Within RPBE ΔSCF on r²SCAN+rVV10 geometries, a surface Ni atom (bonded to 5 Si, and to F of the adsorbate; 0.3 Å above the adsorbate-free surface's top heavy atom) beside intact adsorbed TaF5 on clean NiSi(010) surface (indexed in Pnma with b as the shortest axis) (coverage 0.89 per nm²) (remark: its lab check passed, but had no case like this; the thin slab distorts; the surface is metastable, as it has a lower form; partly dissociated, with a bond stretched by over 18%; its calibration, in a metal, may not carry over; at best metastable, as a reacted form is lower) is found to have a Ni 2p3/2 core-level binding energy relative to E_F (calibrated against one experimental peak) of 852.69 eV.

A Ni atom (in CHNiO2; bonded to 2 O and C, and to 2 O of the surface) of the adsorbed product of the step O-Ni(C5H5)* + HCOOH → O-Ni(O2CH)* + CpH (earlier: NiCp2 binds at O-H and loses Cp as CpH) on (101) face of alpha-cristobalite SiO2 carrying 4.9 hydroxyls per square nanometre as single silanols (coverage 0.61 per nm²) was studied in r²SCAN ΔSCF on r²SCAN+rVV10 geometries (remark: its lab check passed, but had no case like this; its calibration, in a metal, may not carry over; the product may have lower forms; less sure, as electrons probably drifted into a level that the hole pulls down; about the mean of a spin-split line; functionals disagree widely; less sure for a transition metal in a compound), where its Ni 2p3/2 binding energy (referenced to the vacuum level of the adsorbate-free surface, calibrated to one measured line) equals 861.50 eV.